Q: What does HSE06 + one-dimensional multiphonon theory give for Mo on Al's site in α-Al2O3 (space group R-3c) (net spin 0 μB at charge -3 and 1 μB at charge -4, in a metastable form at charge -3) (remark: a lower electronic state was found; an unsure charge correction; the repulsion is overstated; depends on where the coupling is taken; such values missed their lab check badly, and real capture can be far faster)?
A: The direct multiphonon capture cross-section at 300 K (electron capture at charge -3) is 1.1e-21 cm², the direct multiphonon capture cross-section at 150 K (electron capture at charge -3) is 2.7e-23 cm², the direct multiphonon capture cross-section at 450 K (electron capture at charge -3) is 6.9e-21 cm², the direct multiphonon capture coefficient at 300 K (electron capture at charge -3) is 2e-14 cm³/s and the activation energy of the capture cross-section near 300 K (electron capture at charge -3) is 0.12 eV.

Task: estimate the r2SCAN + one-dimensional multiphonon theory with HSE06 coupling result for a F–vacancy defect pair (F_{O}–V_{Ga}) in monoclinic Ga₂O₃ (Ga site with 4 O neighbours at a mean 1.84 Å and O site with 3 Ga neighbours at a mean 1.91 Å, magnetic moment 3 μ_B at q = +1 and 2 μ_B at q = 0, metastable configuration at q = +1) (remark: one charge would lose its carrier to a band; the host also self-traps holes; from an extrapolated curve; such values missed their lab check badly, and real capture can be far faster).
Answer: direct multiphonon capture cross-section at 300 K (hole capture at charge 0) 3.5e-18 cm²

Task: estimate the HISS + one-dimensional multiphonon theory with HSE06 coupling result for a Mg–Si defect pair (Mg_{Si}–Si_{N}) in beta-Si₃N₄ (3-fold Si-coordinated N site, mean distance 1.74 Å, total magnetic moment 0 μB for q = -1 and 1 μB for q = -2, metastable configuration for q = -1) (remark: from an extrapolated curve; depends on where the coupling is taken; such values missed their lab check badly, and real capture can be far faster).
Answer: direct multiphonon capture cross-section at 300 K (electron capture at charge -1) 7.9e-19 cm²

Q: What does DD-r2SCAN + one-dimensional multiphonon theory with HSE06 coupling give for Sc on Hf's site in HfSiO4 (space group I41/amd) (net spin 1 μB at charge 0 and 0 μB at charge -1) (remark: the same atoms are lower as another defect; from an extrapolated curve; near or past the s-wave limit, so it only shows fast capture; such values missed their lab check badly, and real capture can be far faster)?
A: The direct multiphonon capture cross-section at 300 K (hole capture at charge -1) is 1.6e-12 cm².

Task: estimate the HISS + one-dimensional multiphonon theory with HSE06 coupling result for a Cr dopant on a Ti site in tetragonal SrTiO₃ (space group I4/mcm, No. 140) (total spin moment of 2 μB in the 0 charge state and 3 μB in the -1 charge state) (remark: the carrier changes its orbital on the way; depends on the cell's size; may include a distortion of the host itself; such values missed their lab check badly, and real capture can be far faster).
Answer: direct multiphonon capture cross-section at 300 K (electron capture at charge 0) 8.7e-19 cm²

Q: What does HISS + one-dimensional multiphonon theory with HSE06 coupling give for an Au–S defect pair (Au_{Si}–S_{Si}) in Si-I (total spin moment of 2 μB in the +1 charge state and 1 μB in the 0 charge state) (remark: the spin is unsure; from an extrapolated curve; other routes probably dominate; depends on where the coupling is taken; such values missed their lab check badly, and real capture can be far faster)?
A: The direct multiphonon capture cross-section at 300 K (electron capture at charge +1) is 9.6e-23 cm².

Q: What does HISS + one-dimensional multiphonon theory with HSE06 coupling give for a C–H defect pair (C_{O}–Hᵢ) in cubic In₂O₃ (total spin moment of 1 μB in the 0 charge state and 0 μB in the -1 charge state) (remark: one charge is never the lowest (negative U); the carrier changes its orbital on the way; the host also self-traps holes; from an extrapolated curve; other routes probably dominate; such values missed their lab check badly, and real capture can be far faster)?
A: The direct multiphonon capture cross-section at 300 K (hole capture at charge -1) is 1.2e-22 cm².

Q: What does DD-r2SCAN + one-dimensional multiphonon theory with HSE06 coupling give for a Tc dopant on a Ti site in rutile TiO₂ (space group P4₂/mnm, No. 136) (total spin moment of 0 μB in the +3 charge state and 1 μB in the +2 charge state) (remark: depends on the cell's size; the host also self-traps holes; other routes probably dominate; such values missed their lab check badly, and real capture can be far faster)?
A: The direct multiphonon capture cross-section at 300 K (hole capture at charge +2) is 6.5e-20 cm².